First-principles data

kyanite (Al₂SiO₅), silicon-site iridium (IrSi) (site 2 of 2), 1 of 4 replaced
functional: DSH
calculated max. energy gap near EF: 4.870 eV
calculated HOMO-LUMO gap: 4.870 eV
total magnetization of the cell: 1 μ_B
largest single-site spin moment (m_max): 0.520 μ_B
measured: undoped Al2SiO5 (kyanite, P-1): band gap 9.4 eV (300 K, normal-incidence specular reflectance)

CaCuBN [P4/nmm, #129], neutral boron vacancy (VB), 32 atoms/cell
functional: MS1
mean density of states in a window of roughly ±0.4 eV centred on EF: 0.251 states/eV per atom

In4Al7GeP12 [P1], middle pair
functional: r²SCAN+D3(BJ)-ATM
remark: doubtful: the reference from which the result counts may be unsound
pairwise interaction energy ΔE_int (positive = repulsive): -0.228 eV

FeAl [Pm-3m], Ta substituting for Fe, 1 in 16
functional: PBEsol
mean density of states in a window of roughly ±0.4 eV centred on EF: 1.135 states/eV per atom
spin polarization ratio near the Fermi energy: -40.88 %
total magnetization of the cell: 6.184 μ_B
largest single-site spin moment (m_max): 0.560 μ_B

Ba₆PtS₅(010) slab [C2/m, #12], 13.4 Å thick
functional: r²SCAN+rVV10
EA: 1.9 eV

Pb₃S₂Se(100) slab [Immm, #71], 8.4 Å thick
functional: r2SCAN
average nearest-neighbor distance: 2.748 angstrom
film thickness measured between the outermost atomic centers: 6.538 angstrom
shortest interatomic distance d_min: 2.720 angstrom

SrMgCu₂ [P6₃/mmc, #194], neutral interstitial carbon atom (Cᵢ), 32 atoms/cell
functional: r²SCAN-L
mean density of states in a window of roughly ±0.4 eV centred on EF: 0.473 states/eV per atom

W₂Mo₈Cr [C2/m, #12]
functional: r²SCAN+rVV10
volume per atom: 15 Å3/atom

Co₂MoSi₃ [R3m, #160], silicon-site antimony (SbSi) (site 1 of 3), 1 of 12 replaced
functional: r2SCAN
calculated max. energy gap near EF: 0.288 eV
calculated HOMO-LUMO gap: 0.000 eV

RuCuAl₄(100) slab [P4/nbm, #125], 11.9 Å thick
functional: v2-sregTM
remark: doubtful
mean density of states in a window of roughly ±0.2 eV centred on EF: 0.404 states/eV per atom

Sc₄IrCoNi₂ [R-3m, #166]
functional: r2SCAN
mean density of states in a window of roughly ±0.4 eV centred on EF: 0.598 states/eV per atom

Ti₃Au₄ [I4/mmm, #139], neutral gold vacancy (VAu) (10-fold site), 35-site supercell, μ_Au at the Au-rich limit
functional: r2SCAN
formation enthalpy: 1.5 eV

V₂Ru₃Ge₂(11-20) slab [R3m, #160], 4.1 Å thick
functional: r²SCAN+SOC
mean density of states in a window of roughly ±0.2 eV centred on EF: 0.740 states/eV per atom

Ga₂AlBP₄ [P3m1, #156], phosphorus-site silicon (SiP) (next to 1 Al and 3 Ga), 1 of 16 replaced
functional: r2SCAN
substitutional energy: 2.1 eV

InGa₃Al₂N₆(100) slab [C2, #5], 14.4 Å thick
functional: HISS+SOC
ionisation energy: 6.9 eV

AgInGa5 [P4/mmm], Mg substituting for Ag, 1 in 8
functional: optB88-vdW
mean density of states in a window of roughly ±0.4 eV centred on EF: 0.395 states/eV per atom

Ta₇Mo(11-20) slab [R-3m, #166], 9.2 Å thick
functional: PET-OMat-S (machine-learned potential)
surface energy per unit area: 2.3 J/m^2

ScAg₈Zn₂(110) slab [C2/m, #12], 11.9 Å thick
functional: LDA
remark: doubtful: it includes the strain energy of another functional's geometry
surface energy per unit area: 1.7 J/m^2

CdHg2SSe2 [Cmc21], (100) surface, 12.8 Å film
functional: vdW-DF2
EA: 5.3 eV

Sc₃Zn₄Al₂(001) slab [C2/m, #12], 21.8 Å thick
functional: PBEsol
surface energy per unit area: 1.3 J/m^2

SnGeBi₄Te₈, bismuth-site lead (PbBi) (site 2 of 2) in a sheet, 1 of 8 replaced
functional: r2SCAN
work function: 5.3 eV

Ca4Cu2S5O [C2/m]
functional: MACE-MPA-0 (machine-learned potential)
Debye temperature from elastic constants: 350.6 K

Ca₂RhPdN [P4/mmm, #123], nitrogen-site oxygen (ON), 1 of 6 replaced
functional: HSE06
mean density of states in a window of roughly ±0.4 eV centred on EF: 0.361 states/eV per atom

MnPdAl₂ [P4/mmm, #123]
functional: vdW-DF-cx
mean density of states in a window of roughly ±0.4 eV centred on EF: 0.508 states/eV per atom
spin polarization ratio near the Fermi energy: -22.75 %
largest single-site spin moment (m_max): 2.206 μ_B